We ran DFT-PBEsol on the (100) CuFePd₂ surface (I4/mmm) (5.8 Å film) and found that its mean nearest-neighbour (NN) spacing is 2.569 Å, its slab thickness between the outermost nuclei is 3.875 Å and its minimum atomic pair distance r_min is 2.543 Å.

When a (101) slab of Co₂Fe₆N (about 8 Å thick (on the ordered crystal's own axes), with Mn for the outermost Co) is calculated with DFT-PBEsol, the mean nearest-neighbour (NN) spacing is 2.001 Å, the distance between the outermost atomic planes is 6.789 Å and the nearest-neighbour separation between a substitutional atom and the host film is 2.508 Å.

When the (110) surface of Hf5Ru4Ni (P4/mmm) (4.5 Å film) is calculated with DFT-r2SCAN, the mean nearest-neighbour (NN) spacing is 2.596 Å, the slab thickness between the outermost nuclei is 2.246 Å and the minimum atomic pair distance r_min is 2.530 Å.

When the (112̄0) N₂VY surface (P6₃/mmc) (7.7 Å film) is calculated with DFT-r2SCAN (remark: doubtful), the mean nearest-neighbour (NN) spacing is 2.061 Å, the slab thickness between the outermost nuclei is 6.661 Å and the minimum atomic pair distance r_min is 1.869 Å.

When the (100) ordered Rb₀.₂K₀.₈F surface (C2/m) (11.0 Å film) is calculated with DFT-HSE06, the mean nearest-neighbour (NN) spacing is 2.541 Å, the slab thickness between the outermost nuclei is 9.613 Å and the minimum atomic pair distance r_min is 2.430 Å.

We ran r²SCAN+D3(BJ) on a sheet of NiSe2 (P-3m1) (3 layers) and found that its mean nearest-neighbour (NN) spacing is 2.375 Å, its distance between the outermost atomic planes is 12.45 Å and its average interlayer distance d is 4.985 Å.

When the (001) surface of Hf2Ti2N3 (C2/m) (5.1 Å film) is calculated with DFT-r2SCAN, the mean nearest-neighbour (NN) spacing is 2.077 Å, the slab thickness between the outermost nuclei is 3.403 Å and the minimum atomic pair distance r_min is 1.977 Å.

We ran DFT-PBEsol on a (110) slab of IrScYZn (about 10 Å thick, with Zr for the outermost Sc) and found that its mean nearest-neighbour (NN) spacing is 2.707 Å, its distance between the outermost atomic planes is 7.948 Å and its nearest-neighbour separation between a substitutional atom and the host film is 2.619 Å.

When the (010) surface of Sr2SbSnP (P21/m) (4.4 Å film) is calculated with DFT-HSE06, the mean nearest-neighbour (NN) spacing is 2.708 Å, the slab thickness between the outermost nuclei is 3.351 Å and the minimum atomic pair distance r_min is 2.445 Å.

We ran DFT-r2SCAN on the (110) PtRh₃ surface (P4/mmm) (7.6 Å film) and found that its mean nearest-neighbour (NN) spacing is 2.642 Å, its slab thickness between the outermost nuclei is 5.680 Å and its minimum atomic pair distance r_min is 2.606 Å.

When the (101̄0) IrRu₅ surface (P6̄2m) (16.2 Å film) is calculated with DFT-r2SCAN, the mean nearest-neighbour (NN) spacing is 2.619 Å, the slab thickness between the outermost nuclei is 14.69 Å and the minimum atomic pair distance r_min is 2.592 Å.

When the (110) Fe₂Mn₅Ni₃ surface (Cmmm) (9.3 Å film) is calculated with DFT-PBEsol (remark: doubtful), the mean nearest-neighbour (NN) spacing is 2.360 Å, the slab thickness between the outermost nuclei is 8.764 Å and the minimum atomic pair distance r_min is 2.175 Å.

When the (001) filled β-Mn-type Mo₃NPt₂ surface (6.8 Å film) is calculated with DFT-r2SCAN, the mean nearest-neighbour (NN) spacing is 2.220 Å, the slab thickness between the outermost nuclei is 5.931 Å and the minimum atomic pair distance r_min is 1.931 Å.

We ran DFT-r2SCAN on the (100) CuMg₆Zn surface (I4/mmm) (6.6 Å film) and found that its mean nearest-neighbour (NN) spacing is 2.816 Å, its slab thickness between the outermost nuclei is 4.649 Å and its minimum atomic pair distance r_min is 2.602 Å.

When the (100) AuRh₂Y₂ surface (P4/mbm) (3.6 Å film) is calculated with DFT-r2SCAN, the mean nearest-neighbour (NN) spacing is 2.672 Å, the slab thickness between the outermost nuclei is 1.836 Å and the minimum atomic pair distance r_min is 2.652 Å.

We ran DFT-HSE06 on the (110) Br₄CaLi₂ surface (C2/m) (12.1 Å film) and found that its mean nearest-neighbour (NN) spacing is 2.530 Å, its slab thickness between the outermost nuclei is 11.63 Å and its minimum atomic pair distance r_min is 2.384 Å.